DFT results

tetragonal barium yttrium copper oxide BaYCu2O5 (P4/mmm), double counting: following, bands: pbesol, kelvin: 600
functional: PBEsol+DMFT at 600 K, paramagnetic
paramagnet's gap by DMFT: 0.0 eV
mass enhancement by DMFT: 1.52
electronic heat capacity coefficient γ by DMFT, per formula unit: 17.3 mJ/(mol K²)
paramagnet's largest lasting local moment along one axis by DMFT: 0.24 μB
largest instantaneous local moment along one axis by DMFT: 0.90 μB

cubic zirconium manganese ruthenium oxide Zr4MnRuO (F-43m), double counting: fixed, bands: pbesol, kelvin: 600
functional: PBEsol+DMFT at 600 K with a fixed double counting, paramagnetic
paramagnet's gap by DMFT: 0.0 eV
mass enhancement by DMFT: 1.71
electronic heat capacity coefficient γ by DMFT, per formula unit: 16.9 mJ/(mol K²)
lasting local moment by DMFT: 1.50 μB
instantaneous local moment by DMFT: 2.61 μB

LaFe4Al8 (P1), j: 0.76, double counting: fixed, kelvin: 600
functional: PBEsol+DMFT at 600 K with J = 0.76 eV and a fixed double counting, paramagnetic
paramagnet's gap by DMFT: 0.0 eV
paramagnet's largest lasting local moment along one axis by DMFT: 1.78 μB
largest instantaneous local moment along one axis by DMFT: 2.31 μB

tetragonal titanium manganese carbide Ti10Mn7C2 (I4/mmm), double counting: fixed, bands: pbesol, kelvin: 600
functional: PBEsol+DMFT at 600 K with a fixed double counting, paramagnetic
paramagnet's gap by DMFT: 0.0 eV
mass enhancement by DMFT: 1.74
electronic heat capacity coefficient γ by DMFT, per formula unit: 77.3 mJ/(mol K²)
paramagnet's largest lasting local moment along one axis by DMFT: 1.27 μB
largest instantaneous local moment along one axis by DMFT: 2.36 μB

orthorhombic V-Pd-Au compound VPdAu (Imm2), double counting: fixed, bands: pbesol, kelvin: 600
functional: PBEsol+DMFT at 600 K with a fixed double counting, paramagnetic
paramagnet's gap by DMFT: 0.0 eV
mass enhancement by DMFT: 1.55
electronic heat capacity coefficient γ by DMFT, per formula unit: 7.7 mJ/(mol K²)
paramagnet's largest lasting local moment along one axis by DMFT: 0.64 μB
largest instantaneous local moment along one axis by DMFT: 2.11 μB

Ti3N2 (R-3c)
functional: PBEsol+DMFT at 600 K with a fixed double counting, paramagnetic
paramagnet's gap by DMFT: 0.0 eV
mass enhancement by DMFT: 1.18
electronic heat capacity coefficient γ by DMFT, per formula unit: 5.6 mJ/(mol K²)
largest instantaneous local moment along one axis by DMFT: 1.53 μB
paramagnet's largest lasting local moment along one axis by DMFT: 0.09 μB

hexagonal chromium gallium nitride Cr2GaN (P6_3/mmc), double counting: following, bands: pbesol, kelvin: 600
functional: PBEsol+DMFT at 600 K, paramagnetic
paramagnet's gap by DMFT: 0.0 eV
lasting local moment by DMFT: 2.10 μB
instantaneous local moment by DMFT: 2.76 μB

monoclinic manganese platinum aluminum silicide Mn2Pt2AlSi (P2_1/m), double counting: fixed, kelvin: 600
functional: r²SCAN+DMFT at 600 K with a fixed double counting, paramagnetic
paramagnet's gap by DMFT: 0.0 eV
largest instantaneous local moment along one axis by DMFT: 3.58 μB

orthorhombic vanadium cobalt nickel silicide VCo2Ni6Si2 (Immm), double counting: fixed, bands: pbesol, kelvin: 600
functional: PBEsol+DMFT at 600 K with a fixed double counting, paramagnetic
paramagnet's gap by DMFT: 0.0 eV
mass enhancement by DMFT: 1.48
electronic heat capacity coefficient γ by DMFT, per formula unit: 30.8 mJ/(mol K²)
paramagnet's largest lasting local moment along one axis by DMFT: 0.34 μB
largest instantaneous local moment along one axis by DMFT: 1.86 μB

hexagonal hafnium chromium tin carbide Hf12CrSn5C6 (P-62m), double counting: fixed, bands: r2scan, kelvin: 600
functional: r²SCAN+DMFT at 600 K with a fixed double counting, paramagnetic
paramagnet's gap by DMFT: 0.0 eV
lasting local moment by DMFT: 3.97 μB
instantaneous local moment by DMFT: 4.13 μB

tetragonal titanium vanadium nitride TiVN2 (I4_1/amd), double counting: fixed, bands: pbesol, kelvin: 600
functional: PBEsol+DMFT at 600 K with a fixed double counting, paramagnetic
paramagnet's gap by DMFT: 0.0 eV
mass enhancement by DMFT: 1.90
electronic heat capacity coefficient γ by DMFT, per formula unit: 12.5 mJ/(mol K²)
paramagnet's largest lasting local moment along one axis by DMFT: 0.80 μB
largest instantaneous local moment along one axis by DMFT: 1.91 μB

cubic barium molybdenum technetium oxide Ba2MoTcO6 (Fm-3m), double counting: following, bands: r2scan, kelvin: 600
functional: r²SCAN+DMFT at 600 K, paramagnetic
paramagnet's gap by DMFT: 0.0 eV
lasting local moment by DMFT: 1.70 μB
instantaneous local moment by DMFT: 2.31 μB

orthorhombic Hf6CrMn3Ga2N2 (Ima2)
functional: r²SCAN+DMFT at 600 K with a fixed double counting, paramagnetic
paramagnet's gap by DMFT: 0.0 eV
instantaneous local moment by DMFT: 2.62 μB
lasting local moment by DMFT: 1.76 μB

cubic Ta2V6Ru16ZnGe7 (Fm-3m), double counting: fixed, bands: r2scan, kelvin: 600
functional: r²SCAN+DMFT at 600 K with a fixed double counting, paramagnetic
paramagnet's gap by DMFT: 0.0 eV
paramagnet's largest lasting local moment along one axis by DMFT: 0.82 μB
largest instantaneous local moment along one axis by DMFT: 1.92 μB

cubic lanthanum niobium oxide La2Nb2O7 (Fd-3m), u: 2.8, j: 0.48, double counting: following, bands: r2scan, kelvin: 600
functional: r²SCAN+DMFT at 600 K with U = 2.8 eV and J = 0.48 eV, paramagnetic
paramagnet's gap by DMFT: 0.0 eV
paramagnet's largest lasting local moment along one axis by DMFT: 0.90 μB
largest instantaneous local moment along one axis by DMFT: 1.46 μB

hexagonal manganese gallium carbide Mn2Ga2C (P6_3/mmc), double counting: fixed, bands: r2scan, kelvin: 600
functional: r²SCAN+DMFT at 600 K with a fixed double counting, paramagnetic
paramagnet's gap by DMFT: 0.0 eV
largest instantaneous local moment along one axis by DMFT: 2.30 μB